Simulation summary

Formula & System & Theory & Remark & Result \\
\hline
amorphous Ga-Zn oxide (Ga:Zn = 1:2) & O atom (neighbours Zn at 1.89 Å (which has 2 O), Zn at 1.92 Å (4 O), Zn at 1.95 Å (4 O); 2.8 Å from the defect) at an O vacancy (charge 0; the missing O was bonded to 4 Zn; nearest metals Zn at 1.4 Å, Zn at 1.4 Å, Zn at 1.7 Å, Zn at 3.1 Å and Zn at 3.4 Å) & HSE06 on r2SCAN geometries & such values missed their lab check; a learned potential made the glass; the sign means little, as η is near 1 & oxygen-17 quadrupolar coupling C_Q 4.37 MHz; EFG tensor asymmetry 0.92 \\
amorphous InGaO_x (In/Ga = 2/1) & O atom (bonded to 3 In and 1 Ga; 3.21 Å from the defect) at an O vacancy holding one H (charge +1; as H on metal; the missing O was bonded to 2 In and 2 Ga; nearest metals Ga at 2.0 Å, In at 2.0 Å, In at 2.2 Å, Ga at 2.5 Å and Ga at 3.7 Å) & HSE06 on r2SCAN geometries & such values missed their lab check; a learned potential made the glass & oxygen-17 quadrupolar coupling C_Q 2.05 MHz \\
amorphous GaZnO_x (Ga/Zn = 2/1) & O atom (bonded to 2 Ga and 1 Zn; 3.94 Å from the defect) at interstitial H (charge -1; as a hydroxyl; nearest metals Zn at 2.3 Å, Ga at 2.4 Å, Ga at 2.5 Å, Zn at 2.6 Å and Ga at 3.3 Å) & LAK on r2SCAN geometries & such values missed their lab check; a learned potential made the glass; it may ionize in a larger cell; metals trap two of the electrons & oxygen-17 quadrupolar coupling C_Q 6.13 MHz \\
amorphous phase of In-Ga-Zn-O with 10:1:1 cation stoichiometry & O atom (bonded to 3 In; 3.10 Å from the defect) at an O vacancy holding one H (charge -1; as H on metal; the missing O was bonded to 4 In; nearest metals In at 2.0 Å, In at 2.5 Å, In at 2.5 Å, Ga at 2.7 Å and In at 3.2 Å) & DFT-r2SCAN & such values missed their lab check; a learned potential made the glass; it may ionize in a larger cell; metals trap two of the electrons, and in HSE06 such forms are almost never as stable as charge +1; includes a lasting rearrangement of the glass & oxygen-17 quadrupolar coupling C_Q 3.60 MHz; EFG tensor asymmetry 0.80 \\
amorphous GaZnO_x (Ga/Zn = 5/1) & O atom (bonded to 3 Ga; 3.70 Å from the defect) at interstitial H (charge +1; as a hydroxyl; nearest metals Ga at 2.4 Å, Ga at 2.4 Å, Ga at 2.6 Å, Zn at 2.7 Å and Zn at 3.1 Å) & HSE06 on r2SCAN geometries & such values missed their lab check; a learned potential made the glass; the sign means little, as η is near 1 & oxygen-17 quadrupolar coupling C_Q 3.71 MHz \\
amorphous phase of In-Ga-Zn-O with 1:3:2 cation stoichiometry & O atom (bonded to 1 In, 1 Ga and 2 Zn; 2.36 Å from the defect) at an O vacancy holding one H (charge -1; as H on metal; the missing O was bonded to 2 Ga and 1 Zn; nearest metals Ga at 1.6 Å, Zn at 1.7 Å, Ga at 1.9 Å, Ga at 2.9 Å and Zn at 3.4 Å) & DFT-r2SCAN & such values missed their lab check; a learned potential made the glass; it may ionize in a larger cell; metals trap two of the electrons, and in HSE06 such forms are almost never as stable as charge +1 & oxygen-17 quadrupolar coupling C_Q -2.82 MHz; EFG tensor asymmetry 0.17 \\
amorphous phase of In-Ga-Zn-O with 2:1:3 cation stoichiometry & O atom (bonded to 4 In; 3.71 Å from the defect) at interstitial H (charge -1; as a hydroxyl; nearest metals In at 2.3 Å, In at 2.5 Å, Zn at 2.5 Å, Zn at 2.6 Å and Zn at 2.7 Å) & HSE06 on r2SCAN geometries & such values missed their lab check; a learned potential made the glass; metals trap two of the electrons, and in HSE06 such forms are almost never as stable as charge +1 & oxygen-17 quadrupolar coupling C_Q -1.41 MHz \\
amorphous phase of In-Ga-Zn-O with 1:1:4 cation stoichiometry & O atom (bonded to 1 In and 3 Zn; 3.39 Å from the defect) at an O vacancy with one H 3.4 Å away (charge -1; as H on metal; the missing O was bonded to 1 Ga and 2 Zn; the metals nearest to the vacant site are Zn at 1.6 Å, Zn at 1.7 Å, Zn at 2.1 Å, Zn at 2.2 Å and Zn at 3.3 Å) & DFT-r2SCAN & such values missed their lab check; a learned potential made the glass; it may ionize in a larger cell; metals trap two of the electrons, and in HSE06 such forms are almost never as stable as charge +1; includes a lasting rearrangement of the glass & oxygen-17 quadrupolar coupling C_Q -3.17 MHz; EFG tensor asymmetry 0.77 \\
amorphous GaZnO_x (Ga/Zn = 1/1) & O atom (bonded to 4 Zn; 3.75 Å from the defect) at an O vacancy (charge 0; the missing O was bonded to 3 Ga; nearest metals Ga at 1.5 Å, Ga at 1.9 Å, Ga at 2.1 Å, Zn at 3.2 Å and Zn at 3.6 Å) & LAK on r2SCAN geometries & such values missed their lab check; a learned potential made the glass; includes a lasting rearrangement of the glass & oxygen-17 quadrupolar coupling C_Q 2.43 MHz \\
amorphous InGaO_x (In/Ga = 1/1) & O atom (bonded to 2 In and 1 Ga at 1.82 to 2.15 Å), pristine, quenched model 6 & DFT-r2SCAN & such values missed their lab check; a learned potential made the glass & oxygen-17 quadrupolar coupling C_Q 5.18 MHz; EFG tensor asymmetry 0.71 \\
amorphous phase of In-Ga-Zn-O with 1:1:2 cation stoichiometry & O atom (bonded to 2 In and 2 Zn at 2.01 to 2.21 Å), pristine, quenched model 8 & DFT-r2SCAN & such values missed their lab check; a learned potential made the glass & oxygen-17 quadrupolar coupling C_Q 3.43 MHz; EFG tensor asymmetry 0.60 \\
amorphous In-Ga oxide (In:Ga = 1:2) & O atom (bonded to 2 In and 1 Ga; 3.81 Å from the defect) at interstitial H (charge -1; as a hydroxyl; nearest metals Ga at 2.3 Å, Ga at 2.5 Å, In at 2.5 Å, Ga at 2.9 Å and In at 3.0 Å) & HSE06 on r2SCAN geometries & such values missed their lab check; a learned potential made the glass; metals trap two of the electrons, and in HSE06 such forms are almost never as stable as charge +1; includes a lasting rearrangement of the glass & oxygen-17 quadrupolar coupling C_Q 4.04 MHz \\
amorphous phase of In-Ga-Zn-O with 2:1:1 cation stoichiometry & O atom (bonded to 3 In and 1 Zn; 2.94 Å from the defect) at an O vacancy with one H 2.6 Å away (charge -1; as H on metal; the missing O was bonded to 1 In, 1 Ga and 2 Zn; the metals nearest to the vacant site are Ga at 1.6 Å, In at 1.7 Å, Zn at 2.2 Å, Zn at 2.3 Å and Zn at 3.6 Å) & HSE06 on r2SCAN geometries & such values missed their lab check; a learned potential made the glass; metals trap two of the electrons, and in HSE06 such forms are almost never as stable as charge +1 & oxygen-17 quadrupolar coupling C_Q -2.37 MHz \\
amorphous phase of In-Ga-Zn-O with 3:1:2 cation stoichiometry & O atom (bonded to 4 In; 3.18 Å from the defect) at interstitial H (charge -1; as a hydroxyl; nearest metals Zn at 2.6 Å, In at 2.8 Å, Ga at 2.8 Å, In at 2.8 Å and Zn at 2.9 Å) & LAK on r2SCAN geometries & such values missed their lab check; a learned potential made the glass; it may ionize in a larger cell; metals trap two of the electrons, and in HSE06 such forms are almost never as stable as charge +1 & oxygen-17 quadrupolar coupling C_Q 3.25 MHz \\
amorphous InZnO_x (In/Zn = 1/5) & O atom (bonded to 1 In and 3 Zn; to 2 In and 3 Zn without the defect; 2.86 Å from the defect) at an O vacancy holding one H (charge -1; as H on metal; the missing O was bonded to 4 Zn; nearest metals Zn at 1.7 Å, Zn at 1.8 Å, Zn at 1.9 Å, Zn at 2.1 Å and Zn at 3.2 Å) & DFT-r2SCAN & such values missed their lab check; a learned potential made the glass; it may ionize in a larger cell; metals trap two of the electrons, and in HSE06 such forms are almost never as stable as charge +1 & oxygen-17 quadrupolar coupling C_Q -2.08 MHz; EFG tensor asymmetry 0.89 \\
amorphous phase of In-Ga-Zn-O with 2:3:1 cation stoichiometry & O atom (bonded to 1 In and 2 Ga; 2.45 Å from the defect) at interstitial H (charge +1; as a hydroxyl; nearest metals Zn at 2.3 Å, Zn at 2.4 Å, Ga at 2.4 Å, Ga at 2.5 Å and In at 3.0 Å) & LAK on r2SCAN geometries & such values missed their lab check; a learned potential made the glass & oxygen-17 quadrupolar coupling C_Q 3.72 MHz \\